compound	space group	system	theory	remark	result
bixbyite-structure In2O3(111) surface hydroxylated with 3.4 bridge-bonded OH per nm²	-	reaction O-GaCl2* + H2O → O-GaCl(OH)* + HCl (co-reactant's ligand exchange; following O-H* + GaCl3 → O-GaCl2* + HCl; the grafted Ga is bonded to one O and one OH of the surface), surface cell area 1.78 nm²	rev-vdW-DF2//r2SCAN+rVV10	r2SCAN+rVV10 missed its lab check on barriers; a lower path may exist; the barrier may be largely the molecule's release from another site	activation energy from the adsorbed state 1.25 eV; saddle-point energy relative to the separated reactants 0.30 eV; E_a,rev (from an intermediate) 0.17 eV; maximum uphill energy along the full pathway through desorption, from any state to any later one 1.54 eV
perovskite-type BaTiO3	-	(001) film coherently strained to LaNiO3, space group P4mm, pseudocubic axes with a ≤ b	GGA-PBEsol	the same calculation in r2SCAN+rVV10 missed its lab check; the cell is polar, so this may be a frozen ferroelectric's response; r2SCAN+rVV10 missed a lab check of how strain shifts anatase's soft mode	a-axis soft-mode frequency 220 cm-1; wavenumber of the soft transverse optical phonon polarised along b 220 cm-1; c-axis soft-mode frequency 157 cm-1; ratio of the soft-mode dielectric strength to the ionic permittivity along a 0.76; relative contribution of the soft mode to the lattice dielectric constant along b 0.76; proportion of the ionic dielectric response along c arising from the soft phonon 0.68
α-germanium	-	Al–Li defect pair (Al(Ge)–Li(i)), at the measured lattice, charge 0, C3v symmetry, local vibrational mode: the 2nd highest of 4, 2-fold degenerate	GGA-PBEsol	-	harmonic frequency calculated in the 64-atom host supercell with one k-point 353 cm-1
aqueous cleavage of the Si-O bond of SiH2(SiH3)-OH (a cluster model of silicon) by acid hydrolysis with H3O⁺	-	3 extra explicit H2O, [etchant] = 1 M, associative pathway	PBE0-D3(BJ)/SMD//B3LYP-D4	this method missed its lab check; in ωB97M-V/SMD it lies below a neighboring minimum, so is no barrier from that side; probably too high, as the hydronium must stay beside the bond	Gibbs energy of activation for TS1 measured from the separated reactants (Si-O formation and H transfer, 25 °C) 37.9 kJ mol⁻¹; G(TS2) − G(separated reactants) for Si–O bond breaking with H transfer at 25 °C 45.2 kJ mol⁻¹
MoBr4 + CH3CH(CH3)OH → Mo(CH3CH(CH3)O)Br3 + HBr (protonolysis, gas phase)	-	-	r2SCAN-D4//ωB97X-D3(BJ)	the same calculation in ωB97M-V missed its lab check on activation energies; the saddle lies below the separated products	activation enthalpy ΔH‡ at 298 K for the triplet pathway from isolated reactants -6.4 kJ mol⁻¹
amorphous Ga-Zn oxide (Ga:Zn = 2:1)	-	O atom (bonded to 1 Ga and 2 Zn; 3.93 Å from the defect) at interstitial H (charge -1; as H on metal; nearest metals Ga at 1.6 Å, Zn at 2.1 Å, Zn at 2.8 Å, Ga at 2.9 Å and Zn at 3.5 Å)	r2SCAN meta-GGA	such values missed their lab check; a learned potential made the glass; usually not the lowest form at this charge; includes a lasting rearrangement of the glass	¹⁷O QCC (C_Q) 5.44 MHz; EFG asymmetry parameter η 0.45
bare InAs(110) surface with no adsorbates	-	band of the symmetric N-C stretch of CH3 bonded to N (one mode per cell) at the reacting site after the step SiMe3(NMe2) → SiMe3* + NMe2*, 1.6 nm² supercell	GGA-PBEsol	the product may have lower forms	harmonic wavenumber 955 cm-1
the aqueous cleavage of the Si-O bond of Si(OH)3-OB(OH)3⁻ (a cluster model of borosilicate glass) by water (helped by NH3)	-	3 further explicit waters, etchant at 1 mol/L, an alternative to the lowest path found, associative path	r2SCAN-D4/SMD//B3LYP-D4	this method missed its lab check	Δ‡G at 25 °C (greatest increase from the reactants or any preceding local minimum) 59.4 kJ mol⁻¹
bilayer of GaSe-type GaInS2 (S-Ga-In-S from the bottom) in AbbA BaaB stacking	-	anion positions in capital letters, lowest atomic plane first	rev-vdW-DF2	not checked against measurements	E_VBM − E_vac (top side) -6.559 eV; energy of the conduction band bottom with the top-side vacuum level set to zero -5.219 eV
process H2O2 + Si(OH)3(OBF2) → BF2(OOH) + Si(OH)4 in the aqueous phase	-	1 M undissociated species in pure water, implicit solvent only	PBE0-D3(BJ)/SMD//B3LYP-D4	checked against only a few measurements	ΔG_rxn at 25 °C 12.7 kJ mol⁻¹
anatase TiO2	I41/amd	F on O's site next to N on O's site, charge +1, spin 1/2, about Cs symmetry, nucleus: F with 3 Ti at 2.05 to 2.26 Å, part of the defect, 2.54 Å from the atom with the most spin	r2SCAN on HSE06 geometries	this charge is never the stable one; in a test radical the isotropic part was over 25% off the all-electron value	isotropic ¹⁹F hyperfine coupling constant -10.1 MHz; axial component b of the fluorine-19 hyperfine interaction (A∥ = a_iso + 2b) -4.55 MHz
copper	Fm-3m, no. 225	random distribution of Ag on the Cu sublattice, N_defects/N_sites = 5.8/100, static ions, directional average	r2SCAN + Kubo-Greenwood on PBEsol geometries	-	ρ_res 0.48 uOhm cm; residual resistivity per unit defect concentration 0.083 μΩ cm per % of sites
O vacancy with added H and F near the interface of HfO2/SiO2 on Si(001)	-	a-SiO2 region, 0.1 Å from interface 1 (top face of Si(001) facing SiO2)	HSE06 hybrid DFT	one site in one model; shallow levels aren't counted	stable charge q for E_V ≤ E_F ≤ E_C of Si 0.00 e
sinoite (disilicon dinitride oxide)	-	substitutional Mn impurity at the Si site (Mn(Si)), charge 0, spin 3/2, about C1 symmetry, nucleus: Si with 1 O at 1.62 Å and 3 N at 1.70 to 1.73 Å, 3.02 Å from the atom with the most spin	DD-PBE0 on HSE06 geometries	the isotropic part lacks core polarization	isotropic hyperfine interaction with the ²⁹Si nucleus -6.46 MHz; anisotropic HF interaction constant b for ²⁹Si (defined by A∥ = a + 2b) -0.74 MHz
the reaction Ni(CH2CHCH2)(Cp)* → Ni(cyclo[CCHCHCHCH])(CH2CHCH2)* + H* on Ni/Si-terminated NiSi(111) precovered with 4.3 I per nm²	-	1.16 nm² cell	harmonic transition-state theory on rev-vdW-DF2	this method missed its lab check on clean surfaces' barriers; the layer rearranges into a higher form than its reference, and a lower one may exist; the barrier may be too high, as the path starts above the reactants' lowest state; may be too fast, as any rise to the separated fragments isn't counted	log10 of the forward rate coefficient in s⁻¹ at 200 °C 5.6; log10 of the forward rate coefficient in s⁻¹ at 300 °C 7.0; log10 of the forward rate coefficient in s⁻¹ at 400 °C 8.0
beta-gallium(III) oxide	C2/m, no. 12	N–vacancy defect pair (N(O)–V(Ga)), CN(Ga site) = 4 O at 1.84 Å on average, CN(O site) = 3 Ga at 1.87 Å on average, total moment 1 μ_B in the +1 charge state and 2 μ_B in the 0 charge state, using the metastable structure of the +1 charge state	DD-r2SCAN	it has rearranged away from the named sites; the same atoms are lower as another defect; one charge is never the lowest (negative U)	generalised configuration coordinate offset ΔQ between the +1 and 0 charge states 5.55 amu^½ Å; largest shift in atomic position between the relaxed +1 and 0 charge states 0.83 angstrom
the reaction Al(N(CH3)2)3* → Al(N(CH3)2)2* + N(CH3)2* on Al/Ni-terminated NiAl(110) precovered with 6.1 Cl per nm²	-	1.64 nm² cell	RPBE//rev-vdW-DF2	the layer rearranges into a higher form than its reference, and a lower one may exist; the search may have missed a lower arrangement of the layer	apparent activation barrier, referenced to the gas-phase reactant 1.00 eV; ΔE_a,app (covered − clean), with gas-phase reference states 1.11 eV
boron arsenide	F-43m, no. 216	interstitial lithium at the 30° Shockley partial with an arsenic core, Burgers vector 1/6⟨112⟩, line along ⟨110⟩, glide plane (111), core structure: glide set, with its core atoms paired along the line, one defect per 13.5 Å of line	r2SCAN meta-GGA	-	distance between Li and its closest neighboring atom at the core, charge -1 2.26 angstrom; Löwdin atomic charge of Li at the dislocation core (defect charge state -1) 0.78 e; distance from the dislocation core center to the most stable site, q = -1 0.3 angstrom; ΔV/V (Voronoi) of its most favorable site in the clean core (q = -1) 8.2 %
reaction Ti(cyclo[CCHCHCHCHCH])(C6H6)* → Ti(C6H6)* + cyclo[CCHCHCHCHCH]* on Si-terminated TiSi(210) (axes b < c < a)	-	-	harmonic transition-state theory on r2SCAN+rVV10//rev-vdW-DF2	the same calculation in rev-vdW-DF2 missed its lab check on barriers; an adsorbate's ring lies on the surface, and has nearly left its metal; the saddle has no imaginary mode on a rigid slab	log10 of the forward rate coefficient in s⁻¹ at 200 °C 8.5; log10 of the forward rate coefficient in s⁻¹ at 300 °C 9.1; log10 of the forward rate coefficient in s⁻¹ at 400 °C 9.6
α-cristobalite SiO2(101) surface with 4.9 single silanol groups per nm²	-	O atom (in C3H9O4Si; bonded to C and Si; accepting an H bond from O) of the adsorbed product of the step O-SiHMe(OEt)* + O3 → O-SiH(OEt)(OOOMe)* (earlier: SiHMe(OEt)2 binds at O-H and loses OEt as EtOH), surface coverage 0.61 nm⁻²	PBEsol ΔSCF on r2SCAN+rVV10 geometries	its lab check passed, but had no case like this; the product may have lower forms	O 1s binding energy (referenced to the vacuum level of the adsorbate-free surface, calibrated to one measured line) 538.22 eV; oxygen 1s core-electron binding energy shift (ΔCEBE) from the same level in the substrate 0.28 eV
the reaction SiH4* → SiH3* + H* on Si-terminated tetragonal WSi2(112) precovered with 14.5 O per nm²	-	1.24 nm² cell	rev-vdW-DF2	this method missed its lab check on clean surfaces' barriers; the surface itself rearranges; the layer has a lower arrangement that the search missed; the barrier may be too high, as the path starts above the reactants' lowest state; the layer rearranges into a higher form than its reference, and a lower one may exist; may include a further rebuilding of the surface	E_a from the adsorbed reactant 2.16 eV
monoclinic hafnia	P21/c, no. 14	Nb–Sc defect pair (Nb(Hf)–Sc(Hf)), charge -1, spin 1/2, about C1 symmetry, nucleus: O with 3 Hf at 2.15 to 2.26 Å and 1 Nb at 2.17 Å, 2.17 Å from the atom with the most spin	PBEsol on HSE06 geometries	-	¹⁷O A_iso 2.33 MHz; anisotropic ¹⁷O hyperfine coupling constant b (A∥ = a + 2b) -3.90 MHz; nuclear quadrupole coupling constant of ¹⁷O -1.06 MHz; local spin population from Voronoi analysis 0.038 electrons
tantalum carbide	Fm-3m, no. 225	vacancy-mediated migration of Be, replacing carbon, with a carbon-site vacancy as its partner	PBEsol on r2SCAN geometries	the same calculation in r2SCAN missed its lab check	Q at fixed vacancy concentration 2.69 eV
silicon carbide	P63mc, no. 186	substitutional Sc on the Si site at the Si-core 30° Shockley partial in the basal plane, 4H polytype, Burgers vector 1/3⟨1-100⟩, line along ⟨11-20⟩, glide plane (0001), core structure: glide set, with its core atoms paired along the line, one defect per 12.3 Å of line	HSE06 on r2SCAN geometries	the same calculation in r2SCAN missed its lab check in Si	binding energy to the dislocation (positive = attractive) at a Fermi level 0.72 eV above the VBM 2.31 eV; binding energy to the dislocation (positive = attractive) at a Fermi level 2.96 eV above the VBM 1.04 eV